Calculated properties

HSE06 run on Al1 In2 P1 Sb2 [I-4m2] finished: calculated direct band gap = 0.892 eV
optB86b-vdW run on Co5Al6 [C2/m], Ni substituting for Co (14-fold site), 1 in 15 finished: density of states within about 0.4 eV of the Fermi energy = 0.461 states/eV per atom
MVS run on Ge1 O4 U1 [I4_1/a] finished: maximum site-projected spin moment = 1.999 μB
LDA run on Al1 Bi2 Fe1 O6 [R-3] (remark: not the ground state) finished: maximum site-projected spin moment = 4.106 μB